Computed values

[DFT (PBEsol)] calcium pyroniobate (Ca2Nb2O7) [Cmc21]: B0 = 110 GPa